Calculated properties

formula & space group & functional & width of hyperbolic range [eV] & mean interband ε2 from 800 to 2500 nm \\
\hline
Ti$_2$PdAl & No. 65 & DFT-r2SCAN & 0.00 & 42 \\